Computed values

r²SCAN+rVV10 run on Nb₃MoS₇Se in R3m, neutral Se self-interstitial, supercell size: 36 atoms, reference: pure elements (remark: doubtful: the cells may differ in a second way, such as a distortion that only some of them made, so their differences needn't come from the stated change) finished: formation energy = 2.0 eV
r²SCAN run on BaCu₂Al(010) surface in Pmmn, 3.5 Å slab finished: calculated band gap = 0.0 eV
r²SCAN run on PtPd9Sn2 in P4/mmm, Bi substituting for Sn, 1 in 4 finished: DOS within ~0.4 eV of EF = 0.863 states/eV per atom
PET-OMAD-S (machine-learned potential) run on HfRhPdSn in F-43m, (110) surface, 9.2 Å film finished: specific surface energy = 1.3 J m-2
HSE06 run on NbSeO5 in P1 finished: calculated widest gap in the density of states around EF = 4.561 eV, calculated ε(lowest unoccupied) − ε(highest occupied) = 4.561 eV
MACE-MPA-0 (machine-learned potential) run on MnSnSe₄ in C2/m, two-dimensional crystal, 1-layer-thick film (remark: doubtful: it includes the strain energy of another functional's geometry) finished: E_form = -0.4 eV per atom
PBEsol run on TiNb₅C₂N₄ in P1, substitutional B impurity at the C site (next to 6 Nb), 1-in-8 replacement finished: energy of substitution = 0.2 eV
r²SCAN+D3(BJ)-ATM+SOC run on WMo₃Ru₁₂ in P6̄m2, neutral W-on-Ru antisite (next to 2 Mo, 8 Ru and 2 W), supercell size: 48 atoms, reference: pure elements (remark: doubtful: it includes the strain energy of another functional's geometry) finished: formation energy = 0.5 eV
HSE06 run on Pb₂Zr₃O₈ in C2/m finished: average volume per atom = 16 Å³/atom
SCAN+rVV10 run on Cu₁₁Sb₃ in Pm, substitutional Co impurity at the Cu site (site 6 of 6), 1-in-22 replacement finished: DOS within ~0.4 eV of EF = 0.241 states/eV per atom, DOS spin polarization near EF = -3.95 %, maximum site-projected spin moment = 1.763 μ_B
rVV10 run on Hf4TaSe5Te5 in P3m1, neutral Hf vacancy (site 2 of 4), 45-atom cell (remark: doubtful: the cell's symmetry or starting geometry may have kept it from a lower structure) finished: DOS within ~0.4 eV of EF = 0.326 states/eV per atom
vdW-DF-cx run on Y2VAsO8 in I-4m2, (100) surface, 3.5 Å film finished: EA = 3.5 eV